First-principles data

| Formula | Symmetry | Case | Theory | Remark | E_f [eV/atom] | lab value |
|---|---|---|---|---|---|---|
| columbium carbide (NbC) | P6̄m2 | - | PET-OMAD-S (machine-learned potential) | - | -0.26 | NbC (Fm-3m): formation enthalpy -0.722 eV/atom |
| Sr₂HfTiO₆ | C2/m | - | LAK | doubtful: it includes the strain energy of another functional's geometry | -3.64 | - |
| GeSc₂Se₄ | I4̄m2 | - | DFT (PBE) | - | -1.20 | - |
| NiInSi | I4mm | - | PW91 | - | 0.04 | - |
| BaSrHf₂O₆ | Fm3̄m | - | DFT (PBE) | - | -3.35 | - |
| Ge₆STe₅ | P1 | - | PW91 | doubtful: it includes the strain energy of another functional's geometry | -0.13 | - |
| Lu4Ni2C5 | Pmm2 | - | DFT (PBE) | - | -0.42 | - |
| CaBaTi₂O₆ | Pmm2 | - | MACE-MPA-0 (machine-learned potential) | doubtful: it relaxed to a cell whose proportions differ from the given one's by over 8% | -3.24 | - |
| Ba₂BiNbO₆ | Pmm2 | - | DFT-LDA | doubtful: it includes the strain energy of another functional's geometry | -2.76 | - |
| ScSi₂TaO₈ | I4̄m2 | - | DFT (PBE) | - | -2.88 | - |
| Mn₆GaSn | P6̄m2 | FM spin arrangement | vdW-DF | doubtful: it includes the strain energy of another functional's geometry | 0.27 | - |
| NaLiNb₂O₆ | R32 | - | SevenNet-0 (machine-learned potential) | - | -2.44 | - |
| PbTiO3 | Amm2 | - | DFT (PBE) | - | -2.32 | PbTiO3 (macedonite, P4mm): formation enthalpy -1198.7 kJ/mol (298.15 K) |
| Hg₂SSe | Cm | - | DFT (PBE) | - | -0.40 | - |
| PtAl₄ | I4/m | - | DFT (PBE) | doubtful: it includes the strain energy of another functional's geometry | -0.38 | - |
| GaAl₆Sb₇ | I4̄m2 | - | DFT (PBE) | doubtful: it includes the strain energy of another functional's geometry | -0.18 | - |
| In₂MnSnTe₄ | I4̄2m | - | DFT (PBE) | doubtful: it includes the strain energy of another functional's geometry | -0.13 | - |
| Pd₃NiSi₈ | Pmmm | - | DFT (r2SCAN) | doubtful: it includes the strain energy of another functional's geometry | -0.18 | - |
| Pb2ZrTiO6 | Pmm2 | - | DFT-LDA | - | -2.77 | - |
| Zr₂TiVSi₄ | Pmm2 | - | LAK | doubtful: it includes the strain energy of another functional's geometry | -0.44 | - |
| RbAg4In6 | P-6m2 | - | SCAN | doubtful: it includes the strain energy of another functional's geometry | -0.13 | - |
| TiSi₃O₈ | P3m1 | - | MACE-MPA-0 (machine-learned potential) | - | -2.98 | - |
| ZrVN₂ | R3̄m | - | rSCAN | doubtful: it includes the strain energy of another functional's geometry | -1.48 | - |
| ZrTaSi₄ | C2/m | - | WC | doubtful: it includes the strain energy of another functional's geometry | -0.52 | - |